Simulation summary

Ca₂OTe (P4/mmm, tetragonal) / GGA-PBEsol / V/N: 24.0 A^3/atom
CaGa₆Pd (P4/mmm, tetragonal), in the CaPdAl₆ lattice / r2SCAN+rVV10+SOC / electronic density of states near the Fermi level (within about 0.2 eV): 0.277 states/eV per atom
Y3PSe2 (P-3m1) / GGA-PBEsol / V/N: 22.7 A^3/atom
Cl₂Rb (I4/mmm, tetragonal) / GGA-PBEsol / E_form: -1.40 eV atom⁻¹
C₂SiTi (R3m, rhombohedral), +1% equibiaxial strain in (0001) / LDA / V/N: 11.4 A^3/atom
C₂SiW (P6₃mc, hexagonal) / r²SCAN / electronic density of states near the Fermi level (within about 0.2 eV): 0.328 states/eV per atom
Hf₂SnTa (Cmcm, orthorhombic) / HSE / electronic density of states near the Fermi level (within about 0.2 eV): 0.620 states/eV per atom
ScGa2N3 (Cmc21) / GGA-PBEsol / lowest zone-center optical phonon frequency (negative if imaginary): 94.49 cm-1 / average κL at 300 K: 53.16 W m-1 K-1 / κl,avg (300 K, no isotope scattering): 55.86 W m-1 K-1